Calculated properties

Task: estimate the r²SCAN+rVV10 result for wurtzite AlN doped with Ge (6.25% of cation sites), charge-compensated by cation vacancies (2.08% of cation sites) (stress-free, one quasi-random Al44Ge3N48 cell) (remark: not checked against measurements).
Answer: unit-cell edge length a 3.109 Å and unit-cell edge c 4.980 Å

Q: What does HSE06 give for HfO2 (polar orthorhombic, Pca2_1) with Ce on 6.25% of cation sites, dopants filling adjacent cation planes in turn, the planes perpendicular to the orthorhombic c axis of the polar phase (stress-free, Hf30Ce2O64 cell) (remark: not checked against measurements)?
A: The unit-cell edge length a is 5.265 Å, the unit-cell edge b is 5.061 Å and the unit-cell edge c is 5.087 Å.

Task: estimate the LDA result for wurtzite Zn0.67Mg0.33O with Y on 8.33% of the cation sites and compensating vacancies on 4.17% of the cation sites (stress-free, one quasi-random Zn26Mg16Y4O48 cell) (remark: not checked against measurements).
Answer: unit-cell edge length a 3.232 Å and unit-cell edge c 5.118 Å

Task: estimate the PBEsol result for polar orthorhombic (space group No. 29) ZrO2 co-substituted with Al (3.12% of cation sites) and Ga (3.12% of cation sites) plus compensating O-site vacancies (1.56% of O sites) (stress-free, one quasi-random Zr30AlGaO63 cell) (remark: not checked against measurements).
Answer: unit-cell edge length a 5.245 Å, unit-cell edge b 5.036 Å and unit-cell edge c 5.063 Å